{"formula": "Zr₂VCN₂", "sg": "Cm, no. 8", "xc": "r2SCAN", "volume [Å³ per atom]": 11.5}
{"formula": "ScMoV4", "sg": "F-43m", "xc": "OFR2", "volume [Å³ per atom]": 14.9}
{"formula": "In4NPSbAs", "sg": "I-4", "xc": "HSE06", "volume [Å³ per atom]": 25.0}
{"formula": "Na₃TeO₃F₃", "sg": "R3, no. 146", "xc": "MS0", "volume [Å³ per atom]": 13.3}
{"formula": "Mg2ZnSSe2", "sg": "Imm2", "xc": "HSE06", "volume [Å³ per atom]": 24.0}
{"formula": "Cr₂WRh₉", "sg": "P3̄m1, no. 164", "xc": "PBEsol", "volume [Å³ per atom]": 13.4}
{"formula": "Ba₂Au₃Pb", "sg": "Pmm2, no. 25", "xc": "r2SCAN", "volume [Å³ per atom]": 30.0}
{"formula": "Mg₆Cu₂Pd", "sg": "P3̄m1, no. 164", "xc": "r2SCAN", "volume [Å³ per atom]": 17.4}
{"formula": "TaTi₃C₂N₂", "sg": "I4/mmm, no. 139", "xc": "PET-OMAD-S (machine-learned potential)", "volume [Å³ per atom]": 9.9}
{"formula": "KGeSb", "sg": "P3m1, no. 156", "xc": "LDA", "volume [Å³ per atom]": 29.7}
{"formula": "TiSi₃C₄", "sg": "P3m1, no. 156", "case": "+0.8% uniaxial strain along [0001]", "xc": "r2SCAN", "volume [Å³ per atom]": 11.1}
{"formula": "ordered In₀.₅Ga₀.₅As", "sg": "Cm, no. 8", "case": "+1.5% biaxial strain in the (001) plane", "xc": "MACE-MPA-0 (machine-learned potential)", "volume [Å³ per atom]": 27.3}